Computed values

* Ga2PAs (Pmn2_1): DFT-PBEsol hole eff. mass (directional harmonic avg.) 0.151 m0
* TaNbN2 (Imm2): DFT (LDA) θD^el 712.4 K